Within r2SCAN+rVV10, a surface N atom (bonded to 3 Si, and to Hf of the adsorbate; 1.2 Å below the adsorbate-free surface's top heavy atom) beside the adsorbed product of the step N-H* + N-Hf(NMe2)3* → (N)2Hf(NMe2)2* + HNMe2 (earlier: Hf(NMe2)4 binds at N-H and loses NMe2 as HNMe2) on NH2/NH-terminated β-Si3N4(0001) with 6.0 NH2 nm⁻² and 6.0 NH nm⁻² (adsorbed at an areal density of 0.67/nm²) (remark: the product may have lower forms) is found to have a shortest N–Si bond of 1.75 Å, a longest N–Si bond of 1.77 Å and a distance from surface N to the bonded Hf atom of the adsorbate of 2.49 Å.